Simulation summary

Within r2SCAN+rVV10, triclinic Ru4Ir6Sb11Te9 [P1, no. 1] is found to have a shear elastic modulus of 80 GPa and a tensile modulus of 198 GPa.
Within r²SCAN, Ta4VW2Sn2 [I4/mmm] is found to have a shear elastic modulus of 46 GPa and a tensile modulus of 125 GPa.
tetragonal CaMgAlPN4 [I-4, no. 82] was studied in r²SCAN, where its shear elastic modulus equals 89 GPa and its tensile modulus equals 224 GPa.
TlAg3Al4O12 [Im-3] was studied in r²SCAN, where its shear elastic modulus equals 120 GPa and its tensile modulus equals 303 GPa.
Ni2Th7O12 [P-3m1] was studied in r²SCAN, where its shear elastic modulus equals 75 GPa and its tensile modulus equals 198 GPa.
Ti3BO [Cmcm] was studied in r²SCAN, where its shear elastic modulus equals 128 GPa and its tensile modulus equals 319 GPa.
Within r2SCAN+U, Fe5(BO3)4 [P-1] is found to have a shear elastic modulus of 58 GPa and a tensile modulus of 151 GPa.
NaB5C [P4mm] was studied in r²SCAN, where its shear elastic modulus equals 96 GPa and its tensile modulus equals 240 GPa.
rhombohedral Sr4O3F2 [R-3m, no. 166] was studied in r²SCAN, where its shear elastic modulus equals 46 GPa and its tensile modulus equals 116 GPa.
monoclinic ZnTeO4 [P2/c, no. 13] was studied in r²SCAN, where its shear elastic modulus equals 67 GPa and its tensile modulus equals 175 GPa.
Within r²SCAN, tetragonal Cs2Ba4CuZn4Ge4Si25 [I-4, no. 82] is found to have a shear elastic modulus of 52 GPa and a tensile modulus of 125 GPa.
Within GGA-PBEsol, Zr5N6 [R-3m] is found to have a shear elastic modulus of 80 GPa and a tensile modulus of 214 GPa.
Within r²SCAN, α-Ta2C [P-3m1] is found to have a shear elastic modulus of 149 GPa and a tensile modulus of 377 GPa.
Within r²SCAN, Ta7PtB8 [Pmmn] is found to have a shear elastic modulus of 204 GPa and a tensile modulus of 500 GPa.
Ba3VSe5 [Pnma] was studied in r2SCAN+rVV10, where its shear elastic modulus equals 19 GPa and its tensile modulus equals 50 GPa.
Within r²SCAN, CuAlP4 [P21/c] is found to have a shear elastic modulus of 48 GPa and a tensile modulus of 121 GPa.
Within r2SCAN+rVV10, hexagonal Ba2CuP [P6_3/mmc, no. 194] is found to have a shear elastic modulus of 6 GPa and a tensile modulus of 16 GPa.
tetragonal Sc2MgCo2 [P4/mbm, no. 127] was studied in r²SCAN, where its shear elastic modulus equals 32 GPa and its tensile modulus equals 85 GPa.
tetragonal Nb3Au [P4/mmm, no. 123] was studied in r²SCAN, where its shear elastic modulus equals 49 GPa and its tensile modulus equals 134 GPa.
Within r2SCAN+rVV10, rhombohedral uranium(III) nitride (UN) [R-3m, no. 166] is found to have a shear elastic modulus of 93 GPa and a tensile modulus of 242 GPa. As measured, UN (Fm-3m) has a Young's modulus of 261.84 GPa (293 K). As measured, UN (NaCl type, Fm-3m) has a shear modulus of 101 GPa.
Within r2SCAN+rVV10, rhombohedral ordered In0.5Al0.5O [R-3m, no. 166] is found to have a shear elastic modulus of 103 GPa and a tensile modulus of 258 GPa.
Within r²SCAN, monoclinic Hf5N2 [C2/c, no. 15] is found to have a shear elastic modulus of 88 GPa and a tensile modulus of 226 GPa.
Within r²SCAN, monoclinic Na2DyReO6 [P2_1/c, no. 14] is found to have a shear elastic modulus of 65 GPa and a tensile modulus of 159 GPa.
Nb5Re2Os [I4/mmm] was studied in r²SCAN, where its shear elastic modulus equals 116 GPa and its tensile modulus equals 301 GPa.
cubic Pd2Sc2O7 [Fd-3m, no. 227] was studied in r²SCAN, where its shear elastic modulus equals 112 GPa and its tensile modulus equals 288 GPa.
Within r²SCAN, Co6NbTe3 [P63/m] is found to have a shear elastic modulus of 35 GPa and a tensile modulus of 90 GPa.
Tl8Al4Si2Te3Se11 [P1] was studied in r2SCAN+rVV10, where its shear elastic modulus equals 9 GPa and its tensile modulus equals 24 GPa.
Within r2SCAN+U+rVV10, trigonal Ni2SnRe2TeO14 [P3, no. 143] is found to have a shear elastic modulus of 35 GPa and a tensile modulus of 89 GPa.
Within r²SCAN, cubic FeSi7H6 [P-43m, no. 215] is found to have a shear elastic modulus of 65 GPa and a tensile modulus of 161 GPa.
Within r2SCAN+rVV10, orthorhombic ZnInI3 [Pmma, no. 51] is found to have a shear elastic modulus of 7 GPa and a tensile modulus of 18 GPa.
Within r²SCAN, TaIrGe [F-43m] is found to have a shear elastic modulus of 86 GPa and a tensile modulus of 227 GPa.
Within r²SCAN, orthorhombic TaNiPt [Ama2, no. 40] is found to have a shear elastic modulus of 81 GPa and a tensile modulus of 219 GPa.